Computed values

## SiPd2 (space group I4/mmm), +1.12% shear strain between [100] and [001]
WC results
remark: doubtful
mean Fermi velocity: 7.950 10⁵ m/s

## ordered Hf$_{0.5}$Zr$_{0.5}$N (space group P-6m2, No. 187)
r2SCAN+SOC results
remark: doubtful
mean Fermi velocity: 4.696 10⁵ m/s

## Sn3Ga (space group Pm-3m), on the lattice of Cu3Ga
HISS results
remark: doubtful
mean Fermi velocity: 15.81 10⁵ m/s

## MgAg2Cd (space group P4/mmm)
WC results
remark: doubtful
mean Fermi velocity: 12.33 10⁵ m/s

## Nb$_{3}$In (space group P4/mmm, No. 123)
HISS results
remark: doubtful
mean Fermi velocity: 4.097 10⁵ m/s

## CaIn$_{2}$Sb (space group P4/mmm, No. 123), cell parameters taken from CaIn$_{2}$Bi
HLE17 results
remark: doubtful
mean Fermi velocity: 6.962 10⁵ m/s

## AgPd$_{2}$Zn (space group Fm-3m, No. 225)
SCAN results
remark: doubtful
mean Fermi velocity: 9.346 10⁵ m/s

## PdCd (space group Pm-3m), on the lattice of PdIn
DFT (PBEsol) results
remark: doubtful
mean Fermi velocity: 7.818 10⁵ m/s

## VMnAl$_{2}$ (space group P4/mmm, No. 123), +3% equibiaxial strain in (001), other strain components zero
DFT-LDA results
remark: doubtful
mean Fermi velocity: 2.939 10⁵ m/s

## AgCuIn$_{2}$ (space group P-6m2, No. 187)
DFT (PBEsol) results
remark: doubtful
mean Fermi velocity: 9.781 10⁵ m/s

## PbHgTe$_{2}$ (space group Amm2, No. 38)
MS-PBEl results
remark: doubtful
mean Fermi velocity: 4.717 10⁵ m/s

## Sr$_{2}$CoGe (space group R3m, No. 160), under uniaxial strain of +1% in the [0001] direction
r2SCAN meta-GGA results
remark: doubtful
mean Fermi velocity: 2.992 10⁵ m/s

## MgSn (space group Pm-3m, No. 221)
DFT (PBEsol) results
remark: doubtful
mean Fermi velocity: 13.04 10⁵ m/s

## Zn$_{2}$AuAl (space group P4/mmm, No. 123), cell parameters taken from Ag$_{2}$AuAl
r2SCAN meta-GGA results
remark: doubtful
mean Fermi velocity: 11.49 10⁵ m/s

## Ag$_{2}$CuIn (space group P3m1, No. 156), at 4 GPa
WC results
mean Fermi velocity: 11.18 10⁵ m/s

## HgSnSeTe (space group Amm2, No. 38)
rVV10 results
remark: doubtful
mean Fermi velocity: 8.376 10⁵ m/s

## AuAg (space group Pm-3m, No. 221)
r2SCAN meta-GGA results
remark: doubtful
mean Fermi velocity: 12.10 10⁵ m/s

## V$_{2}$C (space group P-3m1, No. 164)
TPSS results
remark: doubtful
mean Fermi velocity: 2.143 10⁵ m/s

## Pd$_{2}$NiSn (space group P4/mmm, No. 123)
HSE06 hybrid DFT results
mean Fermi velocity: 2.587 10⁵ m/s
shear modulus (Hill average): 66.60 GPa
Young's modulus (Hill average): 176.5 GPa
elastic constant C11: 236.2 GPa
elastic constant C12: 135.1 GPa
elastic constant C13: 132.3 GPa

## AgAuNiSn (space group P3m1, No. 156), at 5 GPa
r2SCAN meta-GGA results
remark: doubtful
mean Fermi velocity: 6.442 10⁵ m/s

## HfPd (space group P4/nmm, No. 129), (110) biaxial strain, ε = +1.5%
r2SCAN+rVV10 results
remark: doubtful
mean Fermi velocity: 2.494 10⁵ m/s

## AgInSeTe (space group R3m, No. 160), (0001) biaxial strain, ε = -2.4%
HSE06 hybrid DFT results
remark: doubtful
mean Fermi velocity: 3.997 10⁵ m/s

## VRh$_{3}$ (space group Pm-3m, No. 221), (001) biaxial strain, ε = -0.8%
DFT-LDA results
mean Fermi velocity: 4.824 10⁵ m/s

## NdGa$_{2}$Sb (space group P4/mmm, No. 123)
DFT (PBEsol) results
remark: doubtful
mean Fermi velocity: 1.781 10⁵ m/s

## LaBi (space group P4/mmm, No. 123), at 4.5 GPa
HSE06 hybrid DFT results
remark: doubtful
mean Fermi velocity: 2.705 10⁵ m/s

## hexagonal close-packed Pt
HSE06 hybrid DFT results
mean Fermi velocity: 5.617 10⁵ m/s

## SrPd2In (space group R-3m)
TASK results
remark: doubtful
mean Fermi velocity: 7.614 10⁵ m/s

## BaGe$_{2}$ (space group P6/mmm, No. 191)
PBEsol+SOC results
remark: doubtful
mean Fermi velocity: 5.012 10⁵ m/s

## TiN (space group P6$_{3}$/mmc, No. 194), at 1.5 GPa
WC results
remark: doubtful
mean Fermi velocity: 3.515 10⁵ m/s

## Np (space group P4/nmm, No. 129), +3% equibiaxial strain in (001), other strain components zero
HSE06 hybrid DFT results
remark: doubtful
mean Fermi velocity: 2.812 10⁵ m/s

## 1T-PtTe$_{2}$, (0001) biaxial strain, ε = +1%
DFT-LDA results
remark: doubtful
mean Fermi velocity: 5.401 10⁵ m/s

## NbPt$_{3}$ (space group I4/mmm, No. 139), (001) biaxial strain, ε = +1.2%
DFT (PBEsol) results
mean Fermi velocity: 4.514 10⁵ m/s
energy relative to the unstrained cell: 4.133 meV/atom
mean in-plane stress, positive in tension: 4.121 GPa